Simulation summary

formula	symmetry	method	remark	energy of formation [eV/atom]
Al2 As2 In1 P1	P3m1, trigonal	PBEsol	-	-0.4
Pb3 S1 Se2	C2/c, monoclinic	PET-OMAD-S (machine-learned potential)	-	-0.5
Au1 Cu4 Sc1	F-43m, cubic	LDA	-	-0.3
Ag2 Cl6 Mg1 Sn1	R3, rhombohedral	HSE06	-	-1.1
Ga1 In1 Te3	Cmc2_1, orthorhombic	r2SCAN+rVV10	doubtful: it includes the strain energy of another functional's geometry	-0.4
Ge1 O6 Sc2 Zn1	P-3m1, trigonal	r2SCAN+D3(BJ)-ATM	-	-2.4
ordered TiS0.5Se0.5Te	P3m1, trigonal	rVV10	-	-0.8
Pb1 S1 Te3 Zn3	R3m, rhombohedral	r2SCAN	-	-0.5
Sn3GeO8	P-4m2	HSE06	doubtful: it includes the strain energy of another functional's geometry	-1.6
ordered In0.5Ga0.5N	P2/m, monoclinic	r2SCAN	-	0.0
Co1 Fe2 Mn1 Si4 Sr2	C222, orthorhombic	SevenNet-0 (machine-learned potential)	-	-0.4
Cu3AlGa2S6	C2/m	r2SCAN	-	-0.6
Mo1 Ni1 Pt1 V1	Pmmm, orthorhombic	SCAN	-	-0.4
ordered KSnSe2.5S0.5	P1, triclinic	LDA	-	-0.6
Co1 Fe2 Mn2 Ni1	P4mm, tetragonal	MACE-MPA-0 (machine-learned potential)	-	0.0
C1 Mo2 N3 Ti2	Imm2, orthorhombic	PBEsol	-	-1.0
Ga1 Ni1 Ru2	P4/mmm, tetragonal	RPA@r2SCAN	doubtful: it includes the strain energy of another functional's geometry	-0.1
ordered In0.5Al0.5As0.25Sb0.75	P3m1, trigonal	optB88-vdW	-	-0.2
Ti2VWN2	P4mm	TM	-	-0.5
La2Pd2O3N	Fmmm	r2SCAN+rVV10	-	-1.9
Al5P2As2N	R3m	PET-OMat-S (machine-learned potential)	-	-0.5
cubic double perovskite Ba2LuBiO6	-	LDA	doubtful: it includes the strain energy of another functional's geometry	-2.8
Ca2 Pb1 Se1 Sr1 Te3	Pm, monoclinic	r2SCAN	-	-1.6
ordered Ba2.5Sr0.5BPO3	P-6m2, hexagonal	PBEsol	-	-2.3